Calculated properties

We ran a mean-field microkinetic model on rev-vdW-DF2 (worse than guessing on published processes) on thermal ALD of NiSi on Ni/Si-terminated NiSi(111) from NiCp2, then SiH3N(CH3)2 (doses: 10 Pa for 2 s then 100 Pa for 10 s, with 5 s purges) (remark: this model missed its lab check; the model has no sink for the precursor's carbon, so any that stays limits growth; no growth of NiSi, with solid SiC favoured; that may be false, as this functional puts deposition too far uphill) and found that its net Ni growth per cycle (400 °C) is 0.00 atoms/nm² and its net Si growth per cycle (400 °C) is 0.00 atoms/nm².
When thermal-mode ALD of NiSi2, step 1 Ni(CO)4, step 2 SiH4, step 3 H2, on the Si-terminated NiSi2(111) growth surface (doses: 10 Pa for 2 s then 100 Pa for 10 s then 100 Pa for 10 s, with 5 s purges) is calculated with a mean-field microkinetic model on r²SCAN+rVV10//rev-vdW-DF2 (worse than guessing on published processes) (remark: this model missed its lab check; growth from the precursor alone may be false; the model has no sink for the precursor's carbon, so any that stays limits growth; saturation is unsure, as dense layers rebuild the surface; unlimited, CVD-like growth from an endless supply of gas), the net Ni growth per cycle (400 °C) is 8.1 atoms/nm² and the net Si growth per cycle (400 °C) is 16 atoms/nm².
We ran a mean-field microkinetic model on optB88-vdW//rev-vdW-DF2 (worse than guessing on published processes) on thermal ALD of Ni2Si on Ni-terminated δ-Ni2Si(100) (axes b < a < c) from Ni(tmeda)Cl2, then SiH2I2 (doses: 10 Pa for 2 s then 100 Pa for 10 s, with 5 s purges, tmeda: tetramethylethylenediamine) (remark: this model missed its lab check; growth from the precursor alone may be false; the model has no sink for the precursor's carbon, so any that stays limits growth; some by-products' volatility is assumed; saturation is unsure, as dense layers rebuild the surface; unlimited, CVD-like growth from an endless supply of gas, off the film's composition; the amount may depend on the film's assumed reach) and found that its net Ni growth per cycle (300 °C) is 44 atoms/nm² and its net Si growth per cycle (300 °C) is 88 atoms/nm².